* Y3Ni2Ge4 (space group C2/m): r2SCAN meta-GGA C_abs/V of a small sphere in water (400–700 nm) 14 μm²/μm³, C_abs/V of a small sphere in water (700–1350 nm) 6.1 μm²/μm³
* C2H6Cd (space group #14): r²SCAN+SOC hole-band spin splitting 0.00 meV, valence-band spin-splitting coefficient α 0.00 eV Å, conduction band spin-splitting energy 0.00 meV, k-linear conduction-band spin-splitting coefficient 0.00 eV Å
* FrHoCdSe3 (space group Cmcm): r²SCAN+rVV10 electron effective mass along c 0.24 m0, electron effective mass along the a axis 0.26 m0, electron effective mass me* along the b direction 0.29 m0
* AlFe2Mn (space group #216): r2SCAN meta-GGA (remark: metallic, and in good metals electrons carry most of the heat) bulk/shear modulus ratio 2.25, longitudinal elastic wave velocity (vl) 6.16 km/s, transverse sound velocity 3.26 km/s, average sound velocity 3.64 km/s, Debye temperature (ΘD) 466 K, glass limit of κ_lat 1.3 W/(m·K)
* CaMn4O8 (space group #2): r²SCAN+U shifted to the HSE06 gap theoretical energy difference ΔE (absorption onset minus band gap) 0.50 eV, direct absorption onset at α = 10 μm⁻¹ 4.22 eV, coefficient of direct absorption for 589 nm light 0.00 per μm, ideal solar cell efficiency for a 0.5 μm thick absorber with direct absorption only 6.9 %
* fcc neptunium dihydride: r2SCAN meta-GGA Np 6d partial density of states at the Fermi level per eV per Np atom 0.38, Np 5f partial density of states at the Fermi level per eV per Np atom 0.41, H 1s partial density of states at the Fermi level per eV per H atom 0.003
* Pd5Pt6Zr (space group #71): r2SCAN meta-GGA reflectivity at 450 nm 63 %, reflectivity at 550 nm 65 %, reflectivity at 633 nm 66 %, reflectivity at 650 nm 67 %
* InSn2Y (space group #123): r2SCAN meta-GGA 4d orbital population per Y atom (occupied states) 2.3, centroid of the occupied Y 4d PDOS (EF = 0) -2.74 eV, 5s orbital population per In atom (occupied states) 1.3, centroid of the occupied In 5s PDOS (EF = 0) -5.37 eV, 5p orbital population per In atom (occupied states) 1.9, centroid of the occupied In 5p PDOS (EF = 0) -3.66 eV